Calculated properties

Within r2SCAN+rVV10, wurtzite GaN with Li on 8.33% of the cation sites and Ta on 8.33% of the cation sites (stress-free, one quasi-random Ga40Li4Ta4N48 cell, single domain) (remark: not checked against measurements) is found to have a piezoelectric coefficient e33 of 0.87 C m⁻², a piezoelectric coefficient e31 of -0.46 C m⁻², a piezoelectric coefficient e15 of -0.23 C m⁻² and an e31,f of -0.74 C m⁻².
polar Pca2₁ HfO2 containing Sr on 3.12% of cation sites together with compensating O-site vacancies on 1.56% of O sites ((001) film at +1% biaxial strain, one quasi-random Hf31SrO63 cell, single domain, axis 1 the long one and 3 along the polarization as counted from fluorite) was studied in DFT (LDA) (remark: not checked against measurements), where its piezoelectric coefficient e33 equals -1.71 C m⁻², its piezoelectric coefficient e31 equals -1.56 C m⁻², its piezoelectric coefficient e32 equals -1.51 C m⁻², its piezoelectric coefficient e15 equals -0.27 C m⁻² and its piezoelectric coefficient e24 equals 0.56 C m⁻².
Within r2SCAN+rVV10, polar orthorhombic (Pca21) HfO2 with uncompensated vacancies on 4.69% of the O sites (stress-free, Hf32O61 cell, single domain, axis 1 the long one and 3 along the polarization as counted from fluorite) (remark: not checked against measurements) is found to have a piezoelectric coefficient e33 of -1.80 C m⁻², a piezoelectric coefficient e31 of -1.36 C m⁻², a piezoelectric coefficient e32 of -1.42 C m⁻², a piezoelectric coefficient e15 of -0.16 C m⁻² and a piezoelectric coefficient e24 of 0.66 C m⁻².
Within r2SCAN+rVV10, polar Pca2₁ ZrO2 containing Ni on 3.12% of cation sites together with compensating O-site vacancies on 1.56% of O sites (stress-free, one quasi-random Zr31NiO63 cell, single domain, axis 1 the long one and 3 along the polarization as counted from fluorite) (remark: not checked against measurements) is found to have a piezoelectric coefficient e33 of -1.47 C m⁻², a piezoelectric coefficient e31 of -1.47 C m⁻², a piezoelectric coefficient e32 of -1.76 C m⁻², a piezoelectric coefficient e15 of -0.23 C m⁻² and a piezoelectric coefficient e24 of 0.70 C m⁻².
wurtzite-type AlN with calcium substituted on 16.7% and titanium on 16.7% of the cation sites (stress-free, one quasi-random Al32Ca8Ti8N48 cell, single domain) was studied in DFT (LDA) (remark: not checked against measurements), where its piezoelectric coefficient e33 equals 1.74 C m⁻², its piezoelectric coefficient e31 equals -0.64 C m⁻², its piezoelectric coefficient e15 equals -0.33 C m⁻² and its e31,f equals -1.55 C m⁻².
Within DFT (LDA), wurtzite AlN with Ca on 8.33% of the cation sites and Zr on 8.33% of the cation sites ((0001) film at +3% biaxial strain, one quasi-random Al40Ca4Zr4N48 cell, single domain) (remark: not checked against measurements) is found to have a piezoelectric coefficient e33 of 2.83 C m⁻², a piezoelectric coefficient e31 of -0.59 C m⁻², a piezoelectric coefficient e15 of -0.19 C m⁻² and an e31,f of -2.25 C m⁻².
Within DFT-r2SCAN, polar Pca2₁ Hf0.5Zr0.5O2 containing La on 12.5% of cation sites together with compensating O-site vacancies on 3.12% of O sites ((111) film at 0% biaxial strain, one quasi-random Hf14Zr14La4O62 cell, single domain, axis 1 the long one and 3 along the polarization as counted from fluorite) (remark: not checked against measurements; functionals disagree widely) is found to have a piezoelectric coefficient e33 of -0.17 C m⁻².
Within DFT (LDA), polar orthorhombic (space group No. 29) Hf0.5Zr0.5O2 with Y on 6.25% of cation sites, compensating V_O on 1.56% and uncompensated V_O on 1.56% of O sites (stress-free, one quasi-random Hf15Zr15Y2O62 cell, single domain, axis 1 the long one and 3 along the polarization as counted from fluorite) (remark: not checked against measurements) is found to have a piezoelectric coefficient e33 of -1.72 C m⁻², a piezoelectric coefficient e31 of -0.89 C m⁻², a piezoelectric coefficient e32 of -1.49 C m⁻², a piezoelectric coefficient e15 of -0.12 C m⁻² and a piezoelectric coefficient e24 of 0.64 C m⁻².
Within DFT (LDA), wurtzite AlN with Sr on 4.17% of the cation sites and Sn on 4.17% of the cation sites (stress-free, one quasi-random Al44Sr2Sn2N48 cell, single domain) (remark: not checked against measurements) is found to have a piezoelectric coefficient e33 of 1.67 C m⁻², a piezoelectric coefficient e31 of -0.61 C m⁻², a piezoelectric coefficient e15 of -0.42 C m⁻² and an e31,f of -1.17 C m⁻².
Within DFT-PBEsol, wurtzite Al0.83Sc0.17N with La on 8.33% of the cation sites (stress-free, one quasi-random Al36Sc8La4N48 cell, single domain) (remark: not checked against measurements) is found to have a piezoelectric coefficient e33 of 2.20 C m⁻², a piezoelectric coefficient e31 of -0.68 C m⁻², a piezoelectric coefficient e15 of -0.44 C m⁻² and an e31,f of -1.76 C m⁻².
Within DFT-PBEsol, wurtzite ZnO alloyed with Ca at 8.33% of the cation sites (stress-free, one quasi-random Zn44Ca4O48 cell, single domain) (remark: not checked against measurements) is found to have a piezoelectric coefficient e33 of 1.39 C m⁻², a piezoelectric coefficient e31 of -0.63 C m⁻², a piezoelectric coefficient e15 of -0.46 C m⁻² and an e31,f of -1.43 C m⁻².
Within DFT (LDA), wurtzite ZnO alloyed with Cd at 25% of the cation sites (stress-free, one quasi-random Zn36Cd12O48 cell, single domain) (remark: not checked against measurements; the gap is narrow, which makes responses unsure) is found to have a piezoelectric coefficient e33 of 1.44 C m⁻², a piezoelectric coefficient e31 of -0.70 C m⁻², a piezoelectric coefficient e15 of -0.56 C m⁻² and an e31,f of -1.55 C m⁻².
polar orthorhombic (Pca21) ZrO2 with Zn on 9.38% of the cation sites and compensating vacancies on 4.69% of the O sites (stress-free, one quasi-random Zr29Zn3O61 cell, single domain, axis 1 the long one and 3 along the polarization as counted from fluorite) was studied in DFT-HSE06 (remark: not checked against measurements), where its piezoelectric coefficient e33 equals -0.80 C m⁻², its piezoelectric coefficient e31 equals -1.03 C m⁻², its piezoelectric coefficient e32 equals -1.23 C m⁻², its piezoelectric coefficient e15 equals -0.22 C m⁻² and its piezoelectric coefficient e24 equals 0.52 C m⁻².
wurtzite-type AlN with magnesium substituted on 6.25% and molybdenum on 2.08% of the cation sites (stress-free, one quasi-random Al44Mg3MoN48 cell, single domain) was studied in DFT-r2SCAN (remark: not checked against measurements), where its piezoelectric coefficient e33 equals 1.60 C m⁻², its piezoelectric coefficient e31 equals -0.59 C m⁻², its piezoelectric coefficient e15 equals -0.28 C m⁻² and its e31,f equals -1.09 C m⁻².
Within DFT (LDA), wurtzite-type GaN with beryllium substituted on 8.33% and titanium on 8.33% of the cation sites (stress-free, one quasi-random Ga40Be4Ti4N48 cell, single domain) (remark: not checked against measurements) is found to have a piezoelectric coefficient e33 of 0.84 C m⁻², a piezoelectric coefficient e31 of -0.40 C m⁻², a piezoelectric coefficient e15 of -0.24 C m⁻² and an e31,f of -0.64 C m⁻².
Within DFT-PBEsol, wurtzite AlN doped with Hf (12.5% of cation sites), charge-compensated by cation vacancies (4.17% of cation sites) (stress-free, one quasi-random Al40Hf6N48 cell, single domain) (remark: not checked against measurements) is found to have a piezoelectric coefficient e33 of 2.58 C m⁻², a piezoelectric coefficient e31 of -0.62 C m⁻², a piezoelectric coefficient e15 of -0.26 C m⁻² and an e31,f of -1.85 C m⁻².
Within DFT-r2SCAN, wurtzite GaN alloyed with Sc at 41.7% of the cation sites ((0001) film at 0% biaxial strain, one quasi-random Ga28Sc20N48 cell, single domain) (remark: not checked against measurements) is found to have a piezoelectric coefficient e33 of 1.86 C m⁻², a piezoelectric coefficient e31 of -0.53 C m⁻², a piezoelectric coefficient e15 of -0.22 C m⁻² and an e31,f of -1.67 C m⁻².
Within DFT-r2SCAN, polar orthorhombic Hf0.5Zr0.5O2 whose cation sites are 12.5% Y and 6.25% Ge, with 3.12% of the O sites vacant to compensate (stress-free, one quasi-random Hf13Zr13Y4Ge2O62 cell, single domain, axis 1 the long one and 3 along the polarization as counted from fluorite) (remark: not checked against measurements; functionals disagree widely) is found to have a piezoelectric coefficient e33 of -1.01 C m⁻².
wurtzite GaN alloyed with Sc at 16.7% of the cation sites ((0001) film at -3% biaxial strain, one quasi-random Ga40Sc8N48 cell, single domain) was studied in DFT-r2SCAN (remark: not checked against measurements), where its piezoelectric coefficient e33 equals 0.51 C m⁻², its piezoelectric coefficient e31 equals -0.66 C m⁻², its piezoelectric coefficient e15 equals -0.45 C m⁻² and its e31,f equals -0.82 C m⁻².
Within DFT-r2SCAN, polar orthorhombic (Pca21) Hf0.5Zr0.5O2 with Mg on 3.12% of the cation sites and W on 3.12% of the cation sites (stress-free, one quasi-random Hf15Zr15MgWO64 cell, single domain, axis 1 the long one and 3 along the polarization as counted from fluorite) (remark: not checked against measurements) is found to have a piezoelectric coefficient e33 of -1.55 C m⁻², a piezoelectric coefficient e31 of -2.50 C m⁻², a piezoelectric coefficient e32 of -1.79 C m⁻², a piezoelectric coefficient e15 of -0.40 C m⁻² and a piezoelectric coefficient e24 of 0.64 C m⁻².
wurtzite Al0.67Sc0.33N alloyed with Y at 16.7% of the cation sites ((0001) film at +1% biaxial strain, one quasi-random Al24Sc16Y8N48 cell, single domain) was studied in DFT-PBEsol (remark: not checked against measurements), where its piezoelectric coefficient e33 equals 3.57 C m⁻², its piezoelectric coefficient e31 equals -0.85 C m⁻², its piezoelectric coefficient e15 equals -0.17 C m⁻² and its e31,f equals -4.16 C m⁻².
Within DFT (LDA), polar orthorhombic (Pca21) HfO2 with In on 3.12% of the cation sites and Nb on 3.12% of the cation sites (stress-free, one quasi-random Hf30InNbO64 cell, single domain, axis 1 the long one and 3 along the polarization as counted from fluorite) (remark: not checked against measurements) is found to have a piezoelectric coefficient e33 of -1.47 C m⁻², a piezoelectric coefficient e31 of -1.39 C m⁻², a piezoelectric coefficient e32 of -1.37 C m⁻², a piezoelectric coefficient e15 of -0.17 C m⁻² and a piezoelectric coefficient e24 of 0.71 C m⁻².
Within DFT (LDA), wurtzite-type GaN with calcium substituted on 16.7% and silicon on 16.7% of the cation sites (stress-free, one quasi-random Ga32Ca8Si8N48 cell, single domain) (remark: not checked against measurements; functionals disagree widely) is found to have a piezoelectric coefficient e33 of 0.90 C m⁻².
wurtzite Al0.83Sc0.17N alloyed with Lu at 12.5% of the cation sites (stress-free, one quasi-random Al34Sc8Lu6N48 cell, single domain) was studied in DFT-PBEsol (remark: not checked against measurements), where its piezoelectric coefficient e33 equals 2.42 C m⁻², its piezoelectric coefficient e31 equals -0.76 C m⁻², its piezoelectric coefficient e15 equals -0.27 C m⁻² and its e31,f equals -2.26 C m⁻².